HSE06@PBE gives BiSbSTe2 in Cm a calculated smallest direct gap of 0.870 eV.

DFT-PBEsol gives the (110) surface of Pb2SnS3 in Pmmn (11.7 Å film) a calculated smallest direct gap of 0.838 eV.

DFT-HSE06 gives the (100) surface of arsenopyrite-type RhP2 in P21/c (15.8 Å film) a calculated smallest direct gap of 0.536 eV.

HSE06+D3(BJ) gives a two-dimensional structure of Hf₂S₅SeSn in Cm, No. 8 (2 layers) a calculated smallest direct gap of 2.004 eV.